Relaxed structures from a DFT study of Mo substituting for Cu at the (211) twin boundary in θ-CuAl2

They can include metastable forms and reference structures, such as a clean host or a free molecule. Learned potentials proposed many of the starting structures, and made any amorphous part.

A periodic cell (Al96Cu47Mo), relaxed in r2SCAN with the first 24 atoms held:
144
Lattice="6.8402 -4.8015 0 1.689 9.603 0 0 0 28.1067" pbc="T T T"
Cu 1.464 2.077 0.713
Cu 2.308 6.878 0.713
Al 4.456 -0.753 1.02
Al 5.3 4.048 1.02
Al 5.98 -3.622 1.318
Al 6.825 1.18 1.318
Al 1.536 -0.371 1.495
Al 2.381 4.43 1.495
Al 3.8 1.877 1.702
Al 4.644 6.678 1.702
Cu 6.787 -1.255 1.821
Cu 7.631 3.546 1.821
Cu 1.587 2.341 26.371
Cu 2.431 7.142 26.371
Al 5.429 0.671 26.752
Al 6.273 5.473 26.752
Al 0.71 0.084 27.033
Al 1.554 4.885 27.033
Al 2.979 -1.721 27.088
Al 3.823 3.08 27.088
Al 6.177 -1.979 27.387
Al 7.022 2.823 27.387
Cu 3.087 0.707 27.653
Cu 3.932 5.509 27.653
Cu 5.328 0.293 3.048
Cu 6.168 5.097 3.052
Al 1.456 2.051 3.255
Al 2.303 6.855 3.26
Al 5.307 -2.191 3.7
Al 3.007 -0.578 3.662
Al 6.152 2.615 3.699
Al 3.851 4.228 3.665
Al 7.638 -0.091 3.992
Al 8.48 4.712 3.997
Cu 3.807 1.751 4.222
Cu 4.65 6.556 4.242
Cu 2.298 3.213 5.375
Cu 3.145 8.021 5.395
Al 5.3 0.218 5.597
Al 6.152 5.026 5.605
Al 6.802 -2.431 5.909
Al 7.648 2.373 5.904
Al 2.318 0.751 6.039
Al 3.151 5.547 6.048
Al 3.813 -1.894 6.342
Al 4.654 2.897 6.313
Cu 7.642 -0.116 6.529
Cu 8.496 4.705 6.54
Cu 5.316 -3.428 7.726
Cu 6.158 1.366 7.697
Al 2.289 3.131 7.918
Al 3.159 7.967 7.944
Al 3.811 0.514 8.265
Al 6.977 3.692 8.297
Al 4.654 5.313 8.268
Al 6.148 -1.104 8.352
Al 1.674 5.811 8.626
Al 0.806 1.012 8.691
Cu 4.632 2.837 8.838
Cu 3.805 -1.957 8.881
Cu 3.13 4.265 10.036
Cu 2.348 -0.477 10.081
Al 6.127 1.284 10.185
Al 5.312 -3.459 10.274
Al 1.698 8.248 10.446
Al 0.803 3.426 10.576
Al 3.995 6.626 10.686
Al 3.229 1.824 10.774
Al 5.436 4.049 10.939
Al 4.659 -0.799 11.035
Cu 1.645 5.725 11.178
Cu 0.816 0.945 11.256
Cu 6.958 2.533 12.091
Cu 6.124 -2.31 12.353
Al 2.347 -0.603 12.641
Al 3.119 4.152 12.618
Al 7.836 4.731 12.957
Al 5.496 6.565 12.969
Al 7.1 0.024 13.108
Al 4.783 1.733 13.103
Al 2.463 6.829 13.205
Al 1.524 1.989 13.353
Cu 5.418 4.149 13.52
Cu 4.642 -0.73 13.613
Mo 7.108 2.55 14.6
Cu 6.251 -2.15 14.803
Al 3.2 0.696 15.095
Al 4.09 5.519 15.08
Al 2.555 8.321 15.426
Al 1.77 3.501 15.469
Al 6.132 0.294 15.619
Al 7.023 5.041 15.573
Al 3.919 -1.927 15.779
Al 4.779 2.836 15.782
Cu 0.904 1.185 15.953
Cu 1.795 5.921 16.003
Cu 3.285 4.441 17.147
Cu 2.357 -0.373 17.151
Al 7.09 2.697 17.293
Al 6.255 -2.092 17.352
Al 4.679 0.525 17.789
Al 2.403 2.118 17.815
Al 5.589 5.333 17.774
Al 3.283 6.911 17.832
Al 0.048 0.027 18.12
Al 0.941 4.806 18.143
Cu 3.916 -1.799 18.328
Cu 4.742 3.001 18.354
Cu 5.417 -3.235 19.516
Cu 6.273 1.557 19.475
Al 2.414 -0.248 19.693
Al 3.274 4.538 19.723
Al 0.912 2.424 20.018
Al 1.753 7.215 20.007
Al 5.401 -0.767 20.15
Al 6.258 4.016 20.147
Al 3.908 1.865 20.45
Al 4.747 6.676 20.434
Cu 0.072 0.09 20.652
Cu 0.919 4.893 20.663
Cu 2.408 3.422 21.827
Cu 3.253 8.226 21.812
Al 6.259 1.649 22.034
Al 5.423 -3.149 22.05
Al 3.916 -0.508 22.372
Al 1.581 1.097 22.435
Al 4.753 4.291 22.378
Al 2.421 5.906 22.439
Al 6.899 -1.013 22.78
Al 7.746 3.784 22.778
Cu 3.919 1.961 22.982
Cu 4.761 6.767 22.974
Cu 5.403 0.528 24.186
Cu 6.243 5.327 24.18
Al 2.421 3.498 24.341
Al 3.264 8.296 24.338
Al 6.893 -3.396 24.615
Al 7.737 1.409 24.617
Al 4.531 -1.801 24.827
Al 5.376 2.999 24.834
Al 3.073 0.796 25.1
Al 3.914 5.603 25.097
Cu 6.91 -0.913 25.316
Cu 7.753 3.889 25.317

A periodic cell (Al96Cu47Mo), relaxed in r2SCAN with the first 24 atoms held:
144
Lattice="6.8402 -4.8015 0 1.689 9.603 0 0 0 28.1067" pbc="T T T"
Cu 1.464 2.077 0.713
Cu 2.308 6.878 0.713
Al 4.456 -0.753 1.02
Al 5.3 4.048 1.02
Al 5.98 -3.622 1.318
Al 6.825 1.18 1.318
Al 1.536 -0.371 1.495
Al 2.381 4.43 1.495
Al 3.8 1.877 1.702
Al 4.644 6.678 1.702
Cu 6.787 -1.255 1.821
Cu 7.631 3.546 1.821
Cu 1.587 2.341 26.371
Cu 2.431 7.142 26.371
Al 5.429 0.671 26.752
Al 6.273 5.473 26.752
Al 0.71 0.084 27.033
Al 1.554 4.885 27.033
Al 2.979 -1.721 27.088
Al 3.823 3.08 27.088
Al 6.177 -1.979 27.387
Al 7.022 2.823 27.387
Cu 3.087 0.707 27.653
Cu 3.932 5.509 27.653
Cu 5.317 0.262 3.06
Cu 6.166 5.067 3.061
Al 1.439 2.009 3.25
Al 2.296 6.821 3.259
Al 5.306 -2.227 3.707
Al 2.988 -0.64 3.678
Al 6.143 2.579 3.699
Al 3.843 4.169 3.668
Al 7.632 -0.133 3.991
Al 8.477 4.662 4.025
Cu 3.79 1.683 4.24
Cu 4.647 6.495 4.256
Cu 2.28 3.132 5.373
Cu 3.131 7.931 5.417
Al 5.272 0.108 5.598
Al 6.135 4.939 5.62
Al 6.786 -2.553 5.932
Al 7.63 2.265 5.911
Al 2.292 0.656 6.064
Al 3.14 5.456 6.059
Al 4.646 2.818 6.32
Al 3.804 -2.023 6.399
Cu 7.614 -0.22 6.515
Cu 8.468 4.581 6.576
Cu 6.132 1.231 7.692
Cu 5.298 -3.577 7.775
Al 2.243 3.023 7.896
Al 3.165 7.846 7.963
Al 6.133 -1.242 8.343
Al 3.798 0.318 8.277
Al 4.621 5.18 8.303
Al 6.965 3.54 8.354
Al 1.644 5.71 8.627
Al 0.815 0.889 8.694
Cu 4.566 2.653 8.81
Cu 3.808 -2.176 8.99
Cu 3.071 4.15 9.99
Cu 2.376 -0.656 10.122
Al 6.184 1.113 10.215
Al 6.971 5.861 10.415
Al 1.794 8.061 10.474
Al 0.78 3.299 10.565
Al 3.212 1.688 10.756
Al 5.415 3.667 10.795
Al 4.711 -0.937 11.006
Al 4.184 6.299 10.997
Cu 0.852 0.882 11.196
Cu 1.675 5.642 11.221
Cu 7.059 2.451 12.23
Cu 6.039 -2.501 12.418
Al 3.093 4.106 12.628
Al 2.317 -0.449 12.667
Al 7.048 -0.097 12.961
Al 8.161 4.583 13.006
Al 4.833 2.076 13.111
Mo 5.597 4.654 13.129
Al 3.774 -2.469 13.35
Al 2.436 6.831 13.307
Al 1.462 2.07 13.357
Cu 4.648 -0.293 13.624
Cu 7.108 2.953 14.674
Cu 6.266 -1.764 14.778
Al 4.171 5.826 15.134
Al 3.287 1.118 15.164
Al 7.008 5.475 15.35
Al 1.76 3.813 15.371
Al 2.609 8.598 15.413
Al 6.218 0.657 15.526
Al 4.833 3.313 15.599
Cu 1.803 6.268 15.825
Al 3.965 -1.51 15.864
Cu 0.895 1.458 15.875
Cu 2.393 -0.051 17.145
Cu 3.254 4.718 17.11
Al 6.283 -1.839 17.344
Al 7.116 2.948 17.26
Al 4.736 0.76 17.729
Al 5.617 5.579 17.661
Al 2.404 2.411 17.771
Al 3.266 7.195 17.767
Al 0.068 0.276 18.041
Al 0.953 5.101 18.042
Cu 4.785 3.24 18.24
Cu 3.911 -1.552 18.339
Cu 5.429 -3.048 19.45
Cu 6.285 1.773 19.437
Al 2.419 -0.032 19.698
Al 3.273 4.744 19.66
Al 0.922 2.582 20.001
Al 1.776 7.387 19.991
Al 5.422 -0.571 20.117
Al 6.257 4.228 20.079
Al 3.944 2.083 20.396
Al 4.763 6.855 20.408
Cu 0.073 0.25 20.617
Cu 0.925 5.06 20.608
Cu 2.428 3.573 21.787
Cu 3.267 8.373 21.801
Al 5.423 -3.034 22.021
Al 6.267 1.769 22.017
Al 3.927 -0.406 22.35
Al 4.776 4.394 22.34
Al 1.59 1.245 22.399
Al 2.435 6.04 22.4
Al 6.916 -0.905 22.74
Al 7.759 3.894 22.746
Cu 3.929 2.065 22.96
Cu 4.771 6.86 22.959
Cu 5.413 0.596 24.166
Cu 6.259 5.398 24.167
Al 2.411 3.547 24.333
Al 3.261 8.348 24.34
Al 6.907 -3.36 24.602
Al 7.749 1.441 24.602
Al 4.535 -1.738 24.815
Al 5.382 3.066 24.814
Al 3.086 0.852 25.077
Al 3.929 5.65 25.077
Cu 6.908 -0.882 25.311
Cu 7.754 3.92 25.311

A periodic cell (Al96Cu47Mo), relaxed in r2SCAN with the first 24 atoms held:
144
Lattice="6.8402 -4.8015 0 1.689 9.603 0 0 0 28.1067" pbc="T T T"
Cu 1.464 2.077 0.713
Cu 2.308 6.878 0.713
Al 4.456 -0.753 1.02
Al 5.3 4.048 1.02
Al 5.98 -3.622 1.318
Al 6.825 1.18 1.318
Al 1.536 -0.371 1.495
Al 2.381 4.43 1.495
Al 3.8 1.877 1.702
Al 4.644 6.678 1.702
Cu 6.787 -1.255 1.821
Cu 7.631 3.546 1.821
Cu 1.587 2.341 26.371
Cu 2.431 7.142 26.371
Al 5.429 0.671 26.752
Al 6.273 5.473 26.752
Al 0.71 0.084 27.033
Al 1.554 4.885 27.033
Al 2.979 -1.721 27.088
Al 3.823 3.08 27.088
Al 6.177 -1.979 27.387
Al 7.022 2.823 27.387
Cu 3.087 0.707 27.653
Cu 3.932 5.509 27.653
Cu 5.324 0.288 3.061
Cu 6.174 5.088 3.051
Al 1.458 2.052 3.258
Al 2.299 6.848 3.252
Al 5.314 -2.198 3.703
Al 3.002 -0.585 3.668
Al 6.149 2.603 3.694
Al 3.851 4.214 3.669
Al 7.644 -0.099 3.991
Al 8.487 4.704 4.005
Cu 3.8 1.741 4.241
Cu 4.65 6.54 4.216
Cu 2.311 3.21 5.394
Cu 3.145 7.989 5.38
Al 5.304 0.199 5.609
Al 6.146 4.996 5.584
Al 6.828 -2.465 5.922
Al 7.636 2.351 5.896
Al 2.304 0.73 6.068
Al 3.168 5.541 6.064
Al 3.823 -1.936 6.311
Al 4.667 2.886 6.347
Cu 7.656 -0.108 6.525
Cu 8.492 4.655 6.547
Cu 5.29 -3.477 7.674
Cu 6.159 1.331 7.714
Al 2.307 3.148 7.925
Al 3.175 7.881 7.909
Al 6.158 -1.138 8.302
Al 3.831 0.449 8.252
Al 6.96 3.638 8.302
Al 4.669 5.254 8.285
Al 0.819 0.996 8.633
Al 1.653 5.794 8.711
Cu 3.852 -2.017 8.871
Cu 4.617 2.771 8.891
Cu 2.35 -0.632 10.031
Cu 3.164 4.266 10.091
Al 5.305 -3.573 10.236
Al 6.139 1.252 10.27
Al 0.816 3.395 10.524
Al 1.635 8.14 10.524
Al 4.111 6.528 10.746
Al 3.236 1.78 10.796
Al 4.629 -0.839 11.029
Al 5.435 3.923 11.05
Mo 0.829 0.884 11.251
Cu 1.665 5.687 11.288
Cu 6.96 2.427 12.331
Cu 6.088 -2.301 12.367
Al 3.124 4.125 12.748
Al 2.261 -0.677 12.769
Al 7.889 4.671 13.05
Al 7.018 -0.073 13.057
Al 5.531 6.569 13.115
Al 4.756 1.755 13.168
Al 1.548 1.966 13.41
Al 2.379 6.753 13.387
Cu 4.616 -0.698 13.628
Cu 5.492 4.14 13.627
Cu 6.23 -2.052 14.827
Cu 7.069 2.688 14.768
Al 4.084 5.548 15.136
Al 3.28 0.749 15.165
Al 1.71 3.617 15.409
Al 2.551 8.39 15.449
Al 6.156 0.374 15.608
Al 7.011 5.172 15.576
Al 3.897 -1.89 15.81
Al 4.765 2.947 15.806
Cu 0.916 1.236 15.901
Cu 1.744 6.034 15.923
Cu 2.379 -0.306 17.168
Cu 3.214 4.483 17.152
Al 7.091 2.744 17.344
Al 6.251 -2.062 17.369
Al 4.69 0.57 17.783
Al 2.381 2.179 17.793
Al 5.552 5.367 17.759
Al 3.24 6.973 17.792
Al 0.066 0.078 18.092
Al 0.908 4.886 18.106
Cu 3.9 -1.77 18.344
Cu 4.746 3.045 18.338
Cu 5.416 -3.221 19.498
Cu 6.255 1.594 19.495
Al 2.41 -0.224 19.706
Al 3.245 4.58 19.701
Al 0.908 2.439 20.015
Al 1.756 7.236 20.012
Al 5.403 -0.752 20.145
Al 6.242 4.056 20.149
Al 3.897 1.901 20.442
Al 4.744 6.689 20.443
Cu 0.066 0.105 20.645
Cu 0.904 4.919 20.649
Cu 2.402 3.443 21.809
Cu 3.253 8.241 21.81
Al 5.417 -3.142 22.042
Al 6.258 1.669 22.044
Al 3.906 -0.495 22.374
Al 1.579 1.116 22.425
Al 4.747 4.305 22.379
Al 2.423 5.918 22.429
Al 6.897 -1.002 22.772
Al 7.747 3.796 22.776
Cu 3.913 1.974 22.98
Cu 4.762 6.777 22.982
Cu 5.402 0.535 24.18
Cu 6.248 5.336 24.181
Al 2.417 3.506 24.336
Al 3.262 8.303 24.336
Al 6.896 -3.393 24.612
Al 7.737 1.411 24.613
Al 4.529 -1.792 24.828
Al 5.372 3.009 24.826
Al 3.072 0.803 25.096
Al 3.916 5.605 25.095
Cu 6.907 -0.911 25.316
Cu 7.754 3.891 25.317

A periodic cell (Al96Cu47Mo), relaxed in r2SCAN with the first 24 atoms held:
144
Lattice="6.8402 -4.8015 0 1.689 9.603 0 0 0 28.1067" pbc="T T T"
Cu 1.464 2.077 0.713
Cu 2.308 6.878 0.713
Al 4.456 -0.753 1.02
Al 5.3 4.048 1.02
Al 5.98 -3.622 1.318
Al 6.825 1.18 1.318
Al 1.536 -0.371 1.495
Al 2.381 4.43 1.495
Al 3.8 1.877 1.702
Al 4.644 6.678 1.702
Cu 6.787 -1.255 1.821
Cu 7.631 3.546 1.821
Cu 1.587 2.341 26.371
Cu 2.431 7.142 26.371
Al 5.429 0.671 26.752
Al 6.273 5.473 26.752
Al 0.71 0.084 27.033
Al 1.554 4.885 27.033
Al 2.979 -1.721 27.088
Al 3.823 3.08 27.088
Al 6.177 -1.979 27.387
Al 7.022 2.823 27.387
Cu 3.087 0.707 27.653
Cu 3.932 5.509 27.653
Cu 5.326 0.293 3.051
Cu 6.169 5.092 3.052
Al 1.453 2.046 3.256
Al 2.297 6.848 3.26
Al 5.307 -2.192 3.698
Al 3.007 -0.582 3.67
Al 6.152 2.609 3.698
Al 3.849 4.222 3.668
Al 7.637 -0.097 3.996
Al 8.481 4.705 3.997
Cu 3.803 1.748 4.231
Cu 4.648 6.552 4.231
Cu 2.295 3.202 5.387
Cu 3.139 8.005 5.392
Al 5.3 0.212 5.594
Al 6.144 5.011 5.596
Al 6.8 -2.447 5.908
Al 7.646 2.355 5.91
Al 2.309 0.738 6.048
Al 3.153 5.537 6.047
Al 3.808 -1.907 6.33
Al 4.652 2.895 6.33
Cu 7.644 -0.124 6.541
Cu 8.488 4.681 6.541
Cu 5.305 -3.45 7.703
Cu 6.147 1.35 7.697
Al 2.297 3.132 7.936
Al 3.137 7.931 7.938
Al 6.13 -1.124 8.329
Al 3.804 0.489 8.27
Al 6.974 3.676 8.326
Al 4.648 5.29 8.271
Al 0.817 1.002 8.662
Al 1.658 5.796 8.658
Cu 3.791 -1.987 8.867
Cu 4.638 2.819 8.865
Cu 2.313 -0.539 10.069
Cu 3.157 4.257 10.081
Al 5.3 -3.499 10.229
Al 6.139 1.29 10.223
Al 0.814 3.396 10.525
Al 1.673 8.192 10.507
Al 3.206 1.781 10.741
Al 4.033 6.586 10.731
Al 4.646 -0.812 10.983
Al 5.497 3.987 10.966
Cu 0.811 0.92 11.204
Cu 1.641 5.706 11.196
Cu 6.118 -2.346 12.28
Cu 6.98 2.463 12.253
Al 2.283 -0.68 12.631
Al 3.144 4.128 12.638
Al 7.894 4.709 12.949
Al 7.031 -0.08 12.975
Al 4.752 1.708 13.01
Al 5.577 6.507 13.022
Al 1.547 1.977 13.266
Al 2.386 6.78 13.255
Cu 4.619 -0.729 13.538
Cu 5.497 4.082 13.516
Cu 6.244 -2.086 14.725
Cu 7.034 2.674 14.716
Al 3.214 0.697 15.01
Al 4.064 5.522 15.016
Al 1.718 3.56 15.314
Al 2.552 8.377 15.306
Al 6.085 0.355 15.483
Al 6.993 5.141 15.47
Al 3.872 -1.914 15.692
Al 4.704 2.904 15.682
Cu 0.875 1.184 15.819
Cu 1.707 6.039 15.793
Cu 2.374 -0.349 17.069
Mo 3.206 4.427 17.138
Al 6.164 -2.136 17.272
Al 7.088 2.697 17.287
Al 5.571 5.337 17.716
Al 4.756 0.49 17.759
Al 2.349 2.08 17.787
Al 3.215 6.956 17.758
Al 0.054 0.03 18.052
Al 0.871 4.8 18.116
Cu 3.889 -1.783 18.307
Cu 4.796 2.941 18.357
Cu 5.388 -3.275 19.467
Cu 6.303 1.551 19.493
Al 2.394 -0.234 19.643
Al 3.254 4.561 19.744
Al 0.892 2.393 20.05
Al 1.772 7.221 20.033
Al 5.416 -0.801 20.122
Al 6.272 4.001 20.163
Al 4.75 6.703 20.442
Al 3.93 1.838 20.461
Cu 0.069 0.085 20.642
Cu 0.884 4.883 20.691
Cu 2.405 3.409 21.813
Cu 3.261 8.251 21.82
Al 5.423 -3.149 22.021
Al 6.26 1.632 22.062
Al 4.743 4.288 22.349
Al 3.921 -0.498 22.353
Al 2.447 5.896 22.413
Al 1.559 1.106 22.452
Al 6.892 -1.027 22.792
Al 7.74 3.777 22.761
Cu 3.914 1.951 22.991
Cu 4.772 6.778 22.971
Cu 5.4 0.523 24.196
Cu 6.238 5.325 24.168
Al 2.421 3.499 24.331
Al 3.269 8.294 24.339
Al 6.882 -3.396 24.627
Al 7.745 1.406 24.611
Al 4.527 -1.801 24.823
Al 5.37 3.003 24.825
Al 3.07 0.798 25.103
Al 3.918 5.607 25.096
Cu 6.911 -0.913 25.32
Cu 7.749 3.887 25.305

A periodic cell (Al96Cu47Mo), relaxed in r2SCAN with the first 24 atoms held:
144
Lattice="6.8402 -4.8015 0 1.689 9.603 0 0 0 28.1067" pbc="T T T"
Cu 1.464 2.077 0.713
Cu 2.308 6.878 0.713
Al 4.456 -0.753 1.02
Al 5.3 4.048 1.02
Al 5.98 -3.622 1.318
Al 6.825 1.18 1.318
Al 1.536 -0.371 1.495
Al 2.381 4.43 1.495
Al 3.8 1.877 1.702
Al 4.644 6.678 1.702
Cu 6.787 -1.255 1.821
Cu 7.631 3.546 1.821
Cu 1.587 2.341 26.371
Cu 2.431 7.142 26.371
Al 5.429 0.671 26.752
Al 6.273 5.473 26.752
Al 0.71 0.084 27.033
Al 1.554 4.885 27.033
Al 2.979 -1.721 27.088
Al 3.823 3.08 27.088
Al 6.177 -1.979 27.387
Al 7.022 2.823 27.387
Cu 3.087 0.707 27.653
Cu 3.932 5.509 27.653
Cu 5.324 0.278 3.049
Cu 6.169 5.082 3.055
Al 1.446 2.024 3.246
Al 2.295 6.836 3.257
Al 5.298 -2.208 3.699
Al 2.999 -0.615 3.665
Al 6.148 2.597 3.694
Al 3.847 4.194 3.666
Al 7.637 -0.121 3.991
Al 8.479 4.682 4.01
Cu 3.798 1.712 4.223
Cu 4.64 6.519 4.238
Cu 2.284 3.152 5.365
Cu 3.137 7.977 5.394
Al 5.286 0.152 5.586
Al 6.143 4.98 5.603
Al 6.786 -2.502 5.907
Al 7.642 2.312 5.898
Al 3.141 5.499 6.042
Al 2.311 0.692 6.05
Al 4.647 2.848 6.302
Al 3.8 -1.959 6.351
Cu 7.637 -0.192 6.519
Cu 8.487 4.633 6.568
Cu 5.302 -3.503 7.732
Cu 6.146 1.295 7.654
Al 2.274 3.029 7.901
Al 3.134 7.862 7.946
Al 6.12 -1.175 8.339
Al 3.802 0.386 8.28
Al 6.972 3.606 8.323
Al 4.643 5.201 8.267
Al 1.694 5.697 8.612
Al 0.793 0.898 8.723
Cu 4.603 2.735 8.807
Cu 3.768 -2.089 8.903
Cu 2.269 -0.674 10.113
Al 6.167 1.182 10.103
Cu 3.148 4.157 10.061
Al 5.25 -3.663 10.266
Al 0.797 3.218 10.48
Al 3.111 1.691 10.623
Al 1.497 8.005 10.629
Al 4.027 6.463 10.77
Al 4.668 -0.94 11.009
Al 5.458 3.795 11.008
Cu 1.637 5.576 11.166
Cu 0.775 0.737 11.284
Cu 6.117 -2.53 12.335
Mo 6.608 2.012 12.506
Al 3.1 4.24 12.649
Al 2.289 -0.773 12.698
Al 7.667 4.504 12.893
Al 7.235 -0.451 12.997
Al 4.172 1.881 13.135
Al 5.564 6.553 13.097
Al 1.479 1.892 13.431
Al 2.215 6.755 13.37
Cu 4.682 -0.59 13.518
Cu 5.33 4.117 13.668
Cu 6.226 -1.983 14.805
Cu 7.156 2.984 14.884
Al 4.047 5.641 15.101
Al 6.185 0.683 15.189
Al 3.238 0.768 15.204
Al 2.66 8.533 15.352
Al 1.593 3.739 15.562
Al 7.072 5.328 15.56
Al 3.916 -1.823 15.775
Al 4.734 3.028 15.83
Cu 0.937 1.357 15.971
Cu 1.777 6.191 15.952
Cu 2.403 -0.225 17.195
Cu 3.234 4.615 17.178
Al 6.275 -1.962 17.374
Al 7.109 2.867 17.391
Al 4.829 0.654 17.619
Al 5.576 5.455 17.749
Al 2.439 2.262 17.822
Al 3.264 7.09 17.813
Al 0.093 0.173 18.117
Al 0.922 4.988 18.098
Cu 3.949 -1.661 18.321
Cu 4.75 3.124 18.344
Cu 5.43 -3.133 19.502
Cu 6.263 1.653 19.478
Al 2.427 -0.158 19.722
Al 3.255 4.647 19.717
Al 0.929 2.501 20.029
Al 1.756 7.31 20.029
Al 5.413 -0.665 20.141
Al 6.26 4.129 20.133
Al 3.913 1.966 20.44
Al 4.761 6.766 20.425
Cu 0.074 0.178 20.661
Cu 0.919 4.978 20.653
Cu 2.413 3.498 21.83
Cu 3.264 8.295 21.818
Al 5.422 -3.087 22.048
Al 6.266 1.712 22.041
Al 3.915 -0.458 22.379
Al 1.59 1.169 22.431
Al 4.761 4.341 22.365
Al 2.428 5.973 22.433
Al 6.91 -0.955 22.773
Al 7.753 3.837 22.769
Cu 3.926 2.013 22.98
Cu 4.766 6.811 22.976
Cu 5.41 0.562 24.183
Cu 6.25 5.362 24.177
Al 2.42 3.521 24.348
Al 3.264 8.322 24.343
Al 6.896 -3.375 24.615
Al 7.741 1.426 24.618
Al 4.533 -1.768 24.826
Al 5.38 3.033 24.832
Al 3.078 0.822 25.091
Al 3.92 5.627 25.091
Cu 6.908 -0.897 25.319
Cu 7.755 3.908 25.316

A periodic cell (Al96Cu47Mo), relaxed in r2SCAN with the first 24 atoms held:
144
Lattice="6.8402 -4.8015 0 1.689 9.603 0 0 0 28.1067" pbc="T T T"
Cu 1.464 2.077 0.713
Cu 2.308 6.878 0.713
Al 4.456 -0.753 1.02
Al 5.3 4.048 1.02
Al 5.98 -3.622 1.318
Al 6.825 1.18 1.318
Al 1.536 -0.371 1.495
Al 2.381 4.43 1.495
Al 3.8 1.877 1.702
Al 4.644 6.678 1.702
Cu 6.787 -1.255 1.821
Cu 7.631 3.546 1.821
Cu 1.587 2.341 26.371
Cu 2.431 7.142 26.371
Al 5.429 0.671 26.752
Al 6.273 5.473 26.752
Al 0.71 0.084 27.033
Al 1.554 4.885 27.033
Al 2.979 -1.721 27.088
Al 3.823 3.08 27.088
Al 6.177 -1.979 27.387
Al 7.022 2.823 27.387
Cu 3.087 0.707 27.653
Cu 3.932 5.509 27.653
Cu 5.325 0.299 3.056
Cu 6.171 5.1 3.056
Al 1.457 2.063 3.268
Al 2.302 6.862 3.262
Al 5.312 -2.185 3.706
Al 3.006 -0.562 3.673
Al 6.155 2.618 3.71
Al 3.849 4.239 3.675
Al 7.633 -0.079 4.006
Al 8.481 4.721 3.999
Cu 3.807 1.77 4.237
Cu 4.649 6.569 4.232
Cu 2.297 3.236 5.403
Cu 3.14 8.032 5.394
Al 5.3 0.242 5.615
Al 6.149 5.042 5.606
Al 6.805 -2.411 5.922
Al 7.644 2.391 5.929
Al 2.311 0.767 6.051
Al 3.158 5.57 6.061
Al 3.806 -1.882 6.332
Al 4.657 2.924 6.343
Cu 7.642 -0.08 6.561
Cu 8.493 4.715 6.552
Cu 5.308 -3.412 7.711
Cu 6.154 1.391 7.745
Al 2.307 3.181 7.95
Al 3.153 7.987 7.945
Al 3.806 0.542 8.282
Al 4.65 5.341 8.282
Al 6.138 -1.094 8.35
Al 6.989 3.726 8.36
Al 0.817 1.046 8.676
Al 1.673 5.858 8.674
Cu 3.8 -1.933 8.871
Cu 4.648 2.872 8.886
Cu 2.322 -0.471 10.084
Cu 3.162 4.312 10.092
Al 5.308 -3.458 10.248
Al 6.151 1.378 10.287
Al 0.845 3.468 10.545
Al 1.689 8.297 10.588
Al 4.042 6.648 10.717
Al 3.201 1.849 10.763
Al 4.638 -0.744 10.983
Al 5.488 4.056 11.023
Cu 0.815 0.985 11.224
Cu 1.654 5.796 11.197
Cu 6.139 -2.238 12.26
Cu 7.02 2.584 12.316
Al 2.285 -0.598 12.723
Al 3.175 4.237 12.664
Al 7.067 0.021 13.004
Al 4.79 1.791 13.029
Al 5.596 6.563 12.971
Al 1.606 2.116 13.242
Al 8.094 4.839 13.24
Al 2.441 6.824 13.239
Cu 4.618 -0.66 13.535
Cu 5.548 4.16 13.601
Cu 6.138 -2.063 14.685
Cu 7.076 2.588 14.738
Al 3.376 0.763 15.11
Al 4.075 5.558 15.075
Al 1.669 3.537 15.418
Al 6.103 0.322 15.537
Al 2.598 8.147 15.474
Mo 0.904 1.057 15.604
Al 6.938 5.071 15.617
Al 3.909 -1.913 15.765
Al 4.825 2.967 15.779
Cu 1.694 5.92 15.924
Cu 3.22 4.449 17.126
Cu 2.427 -0.419 17.156
Al 6.299 -2.197 17.271
Al 7.077 2.647 17.372
Al 2.321 2.086 17.687
Al 4.72 0.487 17.782
Al 5.51 5.289 17.798
Al 3.252 6.87 17.856
Al 0.074 0.006 18.001
Al 0.874 4.78 18.107
Cu 3.944 -1.835 18.316
Cu 4.684 2.946 18.315
Cu 5.414 -3.285 19.481
Cu 6.241 1.526 19.49
Al 2.419 -0.298 19.693
Al 3.242 4.531 19.679
Al 0.924 2.39 19.986
Al 1.733 7.198 20.015
Al 5.41 -0.822 20.148
Al 6.243 3.986 20.12
Al 3.884 1.839 20.432
Al 4.757 6.634 20.444
Cu 0.072 0.064 20.611
Cu 0.898 4.868 20.655
Cu 2.405 3.406 21.795
Cu 3.249 8.199 21.799
Al 5.417 -3.185 22.024
Al 6.255 1.638 22.038
Al 3.899 -0.522 22.362
Al 1.57 1.082 22.405
Al 4.752 4.274 22.359
Al 2.412 5.882 22.431
Al 6.889 -1.039 22.769
Al 7.743 3.766 22.763
Cu 3.907 1.949 22.977
Cu 4.757 6.749 22.977
Cu 5.395 0.515 24.174
Cu 6.243 5.314 24.17
Al 2.414 3.484 24.325
Al 3.256 8.29 24.324
Al 6.897 -3.404 24.604
Al 7.734 1.4 24.617
Al 4.524 -1.811 24.821
Al 5.37 2.99 24.821
Al 3.067 0.789 25.099
Al 3.908 5.592 25.094
Cu 6.904 -0.922 25.312
Cu 7.751 3.886 25.317
